Computed values

Crystal  Symmetry  System  Functional  Largest paramagnetic-state d-shell local moment at long times [μB]  Maximum instantaneous local moment of a d shell [μB]  m*/m_band
AlMn2B2 MAB phase  -  uniaxially strained by +2% along [100]  PBEsol+DMFT  0.493  1.879  1.666
InZnRuZr  #216  -  PBEsol+DMFT  0.205  1.483  1.117
Ti2SSeTe2  P3m1  -3.6% biaxial strain in the (0001) plane  PBEsol+DMFT  0.126  1.543  1.151
Pd  #225  under biaxial strain of -1.6% in the (110) plane  PBEsol+DMFT  0.128  0.733  1.275
Ti2Pt  I4/mmm  -  PBEsol+DMFT  0.064  1.631  1.134
NbTaAsN  #7  -  PBEsol+DMFT  0.000  1.683  1.053
BiNiLa  #194  -  PBEsol+DMFT  0.040  0.949  1.115
CoTa2  #140  -  PBEsol+DMFT  0.086  1.435  1.075
W2TiSi2C5  P3m1  -  PBEsol+DMFT  0.086  1.471  1.025
GaAuNi2  #123  -  PBEsol+DMFT  0.085  0.988  1.478
SnAl4Co5  #123  -  PBEsol+DMFT  0.211  1.331  1.436
delafossite CoPdO2  -  -  PBEsol+DMFT  0.090  1.031  1.241